Simulation summary

With PET-OMat-S (machine-learned potential), we obtain for AgCuZrS3 (Cmcm) a frequency of the lowest Γ-point optical mode (negative values denote imaginary frequencies) of 11.42 1/cm.
Calculations on cubic BaCl2 (uniaxial strain ε = -0.75% along [001]) with HSE06@PBE yield a calculated lowest direct bandgap of 6.871 eV.